Computed values

* orthorhombic Re13Fe3 (Amm2): DFT (PBEsol) formation energy from the elements 0.08 eV/atom
* monoclinic C5H3Cl2HgI2N (C2/c): r²SCAN+D3(BJ) formation energy from the elements -0.20 eV/atom
* hexagonal arsenic(II) sulfide (P6_3mc): rev-vdW-DF2 formation energy from the elements 0.30 eV/atom; vs measured: AsS (realgar (α), P21/c): formation enthalpy -34.5 kJ/mol (298 K)
* trigonal Ca2Ni3CuSiGe (P3m1): DFT (PBEsol) formation energy from the elements -0.46 eV/atom
* orthorhombic ordered Mg0.25Cd0.75O (Cmmm), Immm ordering: DFT (PBEsol) formation energy from the elements -1.44 eV/atom
* Laves phase KBi2: DFT (PBEsol) (remark: doubtful) formation energy from the elements -0.36 eV/atom
* tetragonal SnGe3SSe3 (I4mm): hybrid DFT (HSE06) (remark: doubtful: it includes the strain energy of another functional's geometry) formation energy from the elements -0.18 eV/atom
* triclinic Sr2Se3 (P-1): PET-MAD-S 1.6 (machine-learned potential) formation energy from the elements -1.79 eV/atom
* tetragonal NbFe6Ir (P4/mmm): DFT (PBEsol) formation energy from the elements -0.03 eV/atom
* Ti6Ge2Ta (P-62m): PET-MAD-S 1.6 (machine-learned potential) formation energy from the elements -0.35 eV/atom
* cubic Ba4SO3 (P-43m): MS-B86bl formation energy from the elements -2.28 eV/atom
* tetragonal Ta2MnNi (P4/mmm): PET-OMat-S (machine-learned potential) formation energy from the elements -0.17 eV/atom
* monoclinic Ni3AgCu4 (P2/m): PET-OMat-S (machine-learned potential) formation energy from the elements 0.09 eV/atom
* monoclinic Mg2SnHgSe4 (C2/m): DFT (r2SCAN) formation energy from the elements -0.80 eV/atom
* orthorhombic Ru3Ni5 (Cmmm): TM (remark: doubtful: it includes the strain energy of another functional's geometry) formation energy from the elements 0.15 eV/atom
* trigonal Zr3CrIn2C2 (P3m1): DFT (r2SCAN) formation energy from the elements -0.62 eV/atom
* triclinic C4H15B11Br6Pb (P-1): r²SCAN+D3(BJ) formation energy from the elements -0.31 eV/atom
* tetragonal Ti2MoPd (P4/mmm): RPA@r²SCAN formation energy from the elements -0.40 eV/atom
* tetragonal Ti2RuNi2Pt5 (P4/mmm): PET-OMat-S (machine-learned potential) formation energy from the elements -0.41 eV/atom
* rhombohedral Sc2SbS (R-3m): DFT (LDA) formation energy from the elements -1.54 eV/atom
* monoclinic W2AlInS8 (C2/m), C2/m ordering, 0% unlike pairs: DFT (PBEsol) formation energy from the elements -0.57 eV/atom
* rhombohedral IrRu6 (R-3m): DFT (r2SCAN) formation energy from the elements 0.08 eV/atom
* RbAg3S2 (C2/m): WC (remark: doubtful: it includes the strain energy of another functional's geometry) formation energy from the elements -0.39 eV/atom
* K2PdS2 (Cmc21): vdW-DF3-opt1 (remark: doubtful: it includes the strain energy of another functional's geometry) formation energy from the elements -1.04 eV/atom
* cubic SnFe3 (Pm-3m): OFR2 formation energy from the elements 0.08 eV/atom
* orthorhombic Zr2NbNi4Si4 (Imm2): MACE-MPA-0 (machine-learned potential) formation energy from the elements -0.81 eV/atom
* Pd5P (Cmme): DFT (r2SCAN) formation energy from the elements -0.14 eV/atom
* PbCd4Te5 (I4/mmm): DFT (PBEsol) formation energy from the elements -0.26 eV/atom
* tetragonal MgVRh4Ga2 (P4/mmm): DFT (r2SCAN) formation energy from the elements -0.70 eV/atom
* tetragonal Nb2MnAu9 (P4/mmm): DFT (PBEsol) formation energy from the elements 0.13 eV/atom
* tetragonal YZr2Co3 (P4/mmm): MS2 (remark: doubtful: it includes the strain energy of another functional's geometry) formation energy from the elements -0.39 eV/atom
* SrAl2S4 (I422): MS2 (remark: doubtful: it includes the strain energy of another functional's geometry) formation energy from the elements -1.63 eV/atom